DFT results

copper zinc tin sulfide [I-4, no. 82] | DFT-HSE06 | calculated band gap: 1.3 eV
LiGe10MoTe8Se4 [P3m1, no. 156] | DFT-HSE06 | calculated band gap: 0.7 eV